First-principles data

amorphous In-Ga-Zn oxide (In:Ga:Zn = 3:2:1), O atom (neighbours Ga at 1.86 Å (which has 4 O), In at 2.16 Å (5 O), In at 2.46 Å (6 O); 2.06 Å from the defect) at an O vacancy (charge +2; the missing O was bonded to 2 In and 1 Ga; nearest metals Ga at 2.1 Å, In at 2.4 Å, In at 2.4 Å, In at 3.5 Å and Ga at 3.7 Å) / LAK ΔSCF on r2SCAN geometries (remark: not checked against measurements; a learned potential made the glass; without the cell's charged background, about 0.2 eV higher per unit of positive charge) / O 1s chemical shift in binding energy, referenced to the average of all O sites in the defect-free film: 0.17 eV
AlF₂I adsorbate on D0₂₃-type ZrAl₃(110), Al termination / rev-vdW-DF2 / change in zero-point energy upon adsorption: 0.01 eV / total net Bader charge summed over the adsorbate atoms: -1.26 e / work-function difference between the surface with and without the adsorbate, one adsorbate per 1.47 nm²: 0.31 eV / highest-frequency harmonic mode of the adsorbate: 494 1/cm
H/Si₀.₅Ge₀.₅(100)-(2×1) with two H per dimer, one on each atom, surface Ge atom (bonded to H and 2 Ge, and to S of the adsorbate; 0.1 Å above the adsorbate-free surface's top heavy atom) beside adsorbed atomic S, adsorbed at an areal density of 0.82/nm² / r2SCAN+rVV10 (remark: one random arrangement of the alloy; a bond of the surface opens) / interatomic distance between bonded Ge and H atoms: 1.54 Å / length of the shortest germanium–germanium bond: 2.43 Å / Ge-Ge bond length (max): 2.44 Å / d(Ge–S_ads): 2.26 Å
surface reaction CH₃CH(CH₃)OH_ads → CH₃CH(CH₂)OH_ads + H_ads on Rh(111) with 3.0 × 10¹⁴ cm⁻² of preadsorbed CH₂CHCH₂, 1.01 nm² of surface per periodic cell / harmonic transition-state theory on optB88-vdW//rev-vdW-DF2 (remark: the same calculation in rev-vdW-DF2 missed its lab check on clean surfaces' barriers; may be too fast, as any rise to the separated fragments isn't counted) / log10 of the forward rate constant in s⁻¹ at 200 °C: 3.3 / log10 of the forward rate constant in s⁻¹ at 300 °C: 4.9 / log10 of the forward rate constant in s⁻¹ at 400 °C: 6.0
HfSiO₄/Si(001), O atom (bonded to 1 Si at 1.75 Å and 2 Hf at 2.09 to 2.17 Å; 1.9 Å from the defect's centre; 1.2 Å into the amorphous HfSiO4 from the interface) at an O vacancy (charge +2; 2.8 Å into the amorphous HfSiO4 from the interface) in a stack / PBEsol ΔSCF on HSE06 geometries (remark: atoms' shifts narrowly missed their lab check; one small model of the interface; a final state kept from drawing electrons into an empty level) / O 1s binding energy shift with respect to the same atom without the defect: 1.54 eV / initial-state component of the O 1s CLS vs. the same atom in the defect-free cell: 1.73 eV / core-hole screening contribution to the O 1s shift with respect to the same atom in the absence of the defect: -0.19 eV
Si vacancy with added H near the interface of pseudomorphic Si0.75Ge0.25 on Si(001), 3.4 angstroms inside the silicon from interface 1 / HISS (remark: one site in one model; a nearby site is lower; a lower state of another sort isn't counted; not checked against measurements) / E_b(H) at constant q = 0 (vs. free H atom, E_b > 0 means bound): 3.38 eV / E_b vs. free H atom (E_F = E_v + E_g/2 in Si₀.₇₅Ge₀.₂₅, > 0 if bound): 3.38 eV
Sn on Si's site near the interface of SiO2 on Si3N4, 1.2 Å into the amorphous SiO2 from interface 2, at a site bonded to 1 N + 3 O / DFT-r2SCAN (remark: one site in one model; shallow levels aren't counted) / thermodynamically stable charge state with E_F at the valence band maximum of amorphous Si₃N₄: 0.00 e / thermodynamically stable charge state for E_F at the a-Si₃N₄ CBM: -2 e
AlAs [F-43m, cubic], Al knock-on, single 11.9 eV recoil event in a 144-atom cell at 0 K, 4-fold As coordination, launched ~3° from [110] and 38° from the vector to a bonded neighbour, initial line of flight passing 0.2 Å from the Al atom 4.0 Å ahead / r2SCAN molecular dynamics / potential energy relative to the perfect crystal at 37.33 fs: 5.55 eV / potential energy relative to the perfect crystal at 53.33 fs: 7.73 eV / potential energy relative to the perfect crystal at 82.07 fs: 8.44 eV / potential energy relative to the perfect crystal at 120.8 fs: 9.33 eV / potential energy relative to the perfect crystal at 183.79 fs: 8.88 eV / potential energy relative to the perfect crystal at 271.44 fs: 7.76 eV
zircon-type HfSiO₄, complex of a La dopant on a Hf site and a Ti dopant on a Hf site (LaHf–TiHf), charge state -1 / DFT-r2SCAN (remark: such values missed their lab check) / initial-state O 1s BE shift vs. pristine bulk (one atom, 1.3 Å from defect center): -0.47 eV / initial-state O 1s BE shift vs. pristine bulk (one atom, 1.4 Å from defect center): -0.13 eV / O 1s binding-energy shift from the defect-free crystal in the initial-state approximation (average of 2 atoms 2.6 Å from the defect center): -0.08 eV / O 1s binding-energy shift from the defect-free crystal in the initial-state approximation (average of 2 atoms 2.9 Å from the defect center): -0.76 eV / initial-state O 1s BE shift vs. pristine bulk (one atom, 3.2 Å from defect center): -0.53 eV / O 1s binding-energy shift from the defect-free crystal in the initial-state approximation (average of 2 atoms 3.3 Å from the defect center): -0.17 eV
Ru₂Al₃ [I4/mmm, tetragonal], Pt diffusing by the vacancy mechanism, at a Ru lattice site with a paired Ru vacancy, rich limits bounded by the pure elements or by spontaneously forming vacancies, no competing compounds included / RPBE on r2SCAN geometries (remark: the same calculation in r2SCAN missed its lab check; an upper bound; diffusion in real samples may be far faster) / diffusion activation energy at the equilibrium vacancy concentration under Ru-rich conditions: 5.28 eV / diffusion activation energy at the equilibrium vacancy concentration under Al-rich conditions: 3.60 eV
gas-phase ligand exchange between Ta(N(CH₃)₂)5 and SiH₂Cl₂ yielding TaH(N(CH₃)₂)4 and SiHCl₂N(CH₃)₂ / ωB97X-D3(BJ) / interatomic distance R(Ta-H) of the newly created bond in the first product: 1.78 Å / Ta–H Mayer bond order in the first product (new bond): 0.99 / net atomic charge of Ta in the first product by Hirshfeld partitioning: 0.65 e / Si-N distance (new bond, second product): 1.69 Å / Mayer bond order between the newly bonded Si and N atoms in the second product: 1.24 / net charge on Si in the second product from Hirshfeld population analysis: 0.37 e
the reaction NH* → H* + N* on Ir(211) precovered with 9.1 NH per nm², 1.09 nm² cell / r2SCAN+rVV10//rev-vdW-DF2 (remark: the same calculation in rev-vdW-DF2 missed its lab check on clean surfaces' barriers; the layer rearranges into a higher form than its reference, and a lower one may exist; the barrier may be too high, as the path starts above the reactants' lowest state) / E_a of the reverse step, with the products adsorbed apart as the reference: 0.94 eV
amorphous As₂Se₃ network, one He atom, most favorable site in one cell, center to nearest glass atom 3.2 Å before insertion, shortest contact after insertion 3.24 Å for He–As, no thermal motion / r2SCAN+rVV10 (remark: a learned potential made the glass) / maximum guest harmonic frequency in the frozen-host approximation: 150 1/cm / rigid-host harmonic frequency ω of guest mode 2 (in descending order of frequency): 80 1/cm
amorphous form of InGaZnO₄, In atom (bonded to 5 O; 3.46 Å from the defect) at an O vacancy with one H 2.2 Å away (charge -1; as H on metal; the missing O was bonded to 1 In, 1 Ga and 1 Zn; the metals nearest to the vacant site are In at 1.6 Å, Ga at 1.7 Å, Zn at 2.5 Å, Zn at 2.7 Å and Ga at 3.7 Å) / LAK on r2SCAN geometries (remark: such values missed their lab check, which had only other elements; a learned potential made the glass; metals trap two of the electrons, and in HSE06 such forms are almost never as stable as charge +1) / C_Q (e²qQ/h) of ¹¹⁵In: 190 MHz
AlN, complex of a Si dopant on an Al site and a Si dopant on an Al site (SiAl–SiAl), charge state 0 / DFT-r2SCAN (remark: such values missed their lab check, which had only other elements) / Al 2p binding-energy shift from the defect-free crystal in the initial-state approximation (average of 2 atoms 2.9 Å from the defect center): -0.15 eV / initial-state Al 2p BE shift vs. pristine bulk (one atom, 3.6 Å from defect center): 0.23 eV / Al 2p binding-energy shift from the defect-free crystal in the initial-state approximation (average of 2 atoms 3.7 Å from the defect center): -0.20 eV / Al 2p binding-energy shift from the defect-free crystal in the initial-state approximation (average of 2 atoms 4.2 Å from the defect center): 0.14 eV / initial-state Al 2p BE shift vs. pristine bulk (one atom, 4.4 Å from defect center): 0.22 eV / initial-state Al 2p BE shift vs. pristine bulk (one atom, 6.1 Å from defect center): -0.34 eV
an In vacancy near the interface of Al2O3 on In0.5Ga0.5As(110), 2.6 Å into the In0.5Ga0.5As from interface 2, the lower (110) face of In0.5Ga0.5As against Al2O3, at a site bonded to 4 As / TASK (remark: one site in one model; a metastable level in HSE06; the defect moves or rebonds away from this site; includes a wider rearrangement of the stack; the same calculation in HSE06 missed its lab check) / (+1/0) charge transition level above the VBM of In₀.₅Ga₀.₅As: 0.78 eV
a-InGaZnO (In:Ga:Zn = 2:3:1), Ga atom (neighbours O at 1.85, 1.88, 1.89 and 1.91 Å; nearest metal Zn at 2.93 Å; 2.15 Å from the defect) at an O vacancy (charge +2; the missing O was bonded to 1 In and 2 Ga; nearest metals Ga at 1.9 Å, In at 2.0 Å, Ga at 2.2 Å, In at 2.9 Å and Ga at 3.6 Å) / HSE06 ΔSCF on r2SCAN geometries (remark: not checked against measurements; a learned potential made the glass; includes a lasting rearrangement of the glass; without the cell's charged background, about 0.2 eV higher per unit of positive charge) / Ga 2p chemical shift in binding energy, referenced to the average of all Ga sites in the defect-free film: 0.45 eV
Cr-doped wurtzite GaN with Cr on 4.17% of cation sites, no applied stress, one SQS realization with cell contents Ga₄₆Cr₂N₄₈ / r2SCAN+rVV10 / effective coordination of Ga atoms: 4.0 / mean bond length at Ga sites: 1.944 Å / effective coordination of Cr atoms: 4.0 / mean bond length at Cr sites: 1.966 Å / effective coordination of N atoms: 4.0 / mean bond length at N sites: 1.945 Å
amorphous Ga-Zn mixed oxide with a molar Ga-to-Zn ratio of 5:1, Ga atom (bonded to 4 O; 2.82 Å from the defect) at interstitial H (charge -1; as H on metal; nearest metals Ga at 1.5 Å, Zn at 2.1 Å, Ga at 2.5 Å, Ga at 2.8 Å and Ga at 2.9 Å) / DFT-r2SCAN (remark: such values missed their lab check; a learned potential made the glass; usually not the lowest form at this charge; the sign means little, as η is near 1) / ⁷¹Ga quadrupole coupling constant (C_Q): 12.2 MHz / quadrupolar asymmetry: 0.92
gaseous W(CO)3(N2), name: tricarbonyl(dinitrogen)tungsten / G0W0@ωB97X-D3(BJ)//ωB97X-D3(BJ) (remark: not checked against measurements) / vertical ionization energy from occupied level 1 (counted from the HOMO, degenerate levels as one): 7.8 eV / vertical ionization energy from occupied level 2 (counted from the HOMO, degenerate levels as one): 8.0 eV / vertical ionization energy from occupied level 3 (counted from the HOMO, degenerate levels as one): 14.1 eV / vertical ionization energy from occupied level 4 (counted from the HOMO, degenerate levels as one): 14.5 eV / vertical ionization energy from occupied level 5 (counted from the HOMO, degenerate levels as one): 15.0 eV / vertical ionization energy from occupied level 6 (counted from the HOMO, degenerate levels as one): 15.3 eV
PtAl₂ [Fm-3m, cubic], K diffusing by the vacancy mechanism, on the Al sublattice, in a pair with one Al vacancy / PBEsol on r2SCAN geometries (remark: not checked against measurements; the host rearranges differently round the pair and the lone vacancy) / E_b(solute–vacancy), with E_b > 0 for attraction: 1.61 eV
amorphous Al2O3 on amorphous InGaZn4O7, Al atom (bonded to 5 O at 1.76 to 1.90 Å; 4.6 Å from the defect's centre; 3.3 Å into the amorphous Al2O3 from the other interface) at an O vacancy with added H (charge +3; 3.7 Å into the amorphous Al2O3 from the interface) in a stack / HSE06 ΔSCF (remark: atoms' shifts narrowly missed their lab check; one small model of the interface; includes a wider rearrangement of the stack; atoms move off their sites; the passivant doesn't stay bonded at the defect; a lower structure may be missing; the frozen core made Al's shifts 12% off in test molecules) / Al 2p core-level shift with respect to the mean binding energy in the interior of a-Al₂O₃ without the defect: 1.00 eV
gaseous Y(iPr-fmd)2, name: bis(N,N'-diisopropylformamidinato)yttrium / G0W0@ωB97X-D3(BJ)//ωB97X-D3(BJ) (remark: not checked against measurements) / vertical ionization energy from occupied level 19 (counted from the HOMO, degenerate levels as one): 18.4 eV / vertical ionization energy from occupied level 20 (counted from the HOMO, degenerate levels as one): 18.7 eV / vertical ionization energy from occupied level 21 (counted from the HOMO, degenerate levels as one): 20.0 eV / vertical ionization energy from occupied level 22 (counted from the HOMO, degenerate levels as one): 22.3 eV / vertical ionization energy from occupied level 23 (counted from the HOMO, degenerate levels as one): 22.9 eV / vertical ionization energy from occupied level 24 (counted from the HOMO, degenerate levels as one): 23.6 eV
bulk MnCl2 [R-3m], etch reaction MnCl2(s) + HI(g) → MnClI(g) + HCl(g) / RPBE//r2SCAN+rVV10 (remark: only r2SCAN+rVV10 has a lab check's verdict) / overall energy of reaction per atom etched: 0.75 eV
MgO [Fm-3m], Na on Mg's site next to a vacancy of Mg, charge -1, spin 1, about C2v symmetry, nucleus: Mg with 6 O at 2.02 to 2.17 Å, 2.17 Å from the atom with the most spin, mean of 2 alike / r2SCAN on HSE06 geometries / magnesium-25 quadrupole coupling constant eQV_zz/h: 3.40 MHz / ∫(ρ↑ − ρ↓) dV over the atom's Voronoi cell: 0.007 electrons
baddeleyite (ZrO₂), Tc dopant on a Zr site (TcZr), total spin moment of 2 μB in the -3 charge state and 1 μB in the -4 charge state, with a metastable structure in the -3 charge state / DFT-HSE06 (remark: one charge is never the lowest (negative U); such values missed their lab check) / energy released on relaxing charge state -3 from the equilibrium geometry of charge state -4 to its own: 1.51 eV / energy released on relaxing charge state -4 from the equilibrium geometry of charge state -3 to its own: 0.82 eV
α-Ga₂O₃ (R-3c) containing 2.6×10²¹ cm⁻³ substitutional Sn on Ga sites (6.25% site fraction), periodically repeated neutral dopants, lattice constants fixed at the undoped r2SCAN values, no SOC / DFT-r2SCAN (remark: not checked against measurements) / number of delocalised electrons contributed per dopant: 1
amorphous Ga-Zn mixed oxide with a molar Ga-to-Zn ratio of 1:1, Ga atom (bonded to 4 O; 3.65 Å from the defect) at an O vacancy holding one H (charge +1; as H on metal; the missing O was bonded to 2 Ga and 1 Zn; nearest metals Ga at 1.8 Å, Zn at 2.0 Å, Ga at 3.1 Å, Ga at 3.5 Å and Zn at 3.6 Å) / DFT-r2SCAN (remark: such values missed their lab check; a learned potential made the glass) / ⁷¹Ga quadrupole coupling constant (C_Q): -9.2 MHz / quadrupolar asymmetry: 0.23
CH2CH adsorbed on Al/Cu-terminated θ-CuAl2(101) / r2SCAN+rVV10//rev-vdW-DF2 (remark: the same calculation in rev-vdW-DF2 missed its lab check) / formation energy relative to CH₄(g) and H₂(g): 2.12 eV
amorphous TiO₂ network, reaction Ti-O + HCl → Ti-Cl + H-O of one molecule with one Ti-O bond, attack at the Ti of one TiO6 unit, 2.03 Å bond taken as typical, leaving O shared by 3 Ti at 107° and 118° to this bond / r2SCAN+rVV10 (remark: a learned potential made the glass; other bonds change too; the molecule splits at another bond first) / zero-point vibrational energy correction to the reaction energy (isolated molecule and bare glass as reactants): 0.17 eV
GaP, Rh dopant on a Ga site (RhGa), overall spin moment 0 μB when the defect charge is +2, 1 μB when it is +1 / DD-r2SCAN (remark: such values missed their lab check) / energy released on relaxing charge state +2 from the equilibrium geometry of charge state +1 to its own: 0.17 eV / Huang–Rhys factor in charge state +2, starting from the geometry of charge state +1: 8.7 / effective harmonic phonon energy of the q = +2 potential energy curve in the +2/+1 configuration coordinate diagram: 18 meV / energy released on relaxing charge state +1 from the equilibrium geometry of charge state +2 to its own: 0.19 eV / Huang–Rhys factor in charge state +1, starting from the geometry of charge state +2: 9.3 / effective harmonic phonon energy of the q = +1 potential energy curve in the +2/+1 configuration coordinate diagram: 19 meV
interstitial W inside the layer in free-standing monolayer WSi2N4 / DFT-HSE06 (remark: such values missed their lab check) / (+2/+1) thermodynamic transition level above the valence band edge: -0.37 eV / (+2/+1) thermodynamic transition level below the conduction band edge: 3.01 eV / vacuum-referenced (+2/+1) charge transition level: -5.85 eV / (−1/−2) thermodynamic transition level above the valence band edge: 2.96 eV / (−1/−2) thermodynamic transition level below the conduction band edge: -0.32 eV / vacuum-referenced (-1/-2) charge transition level: -2.53 eV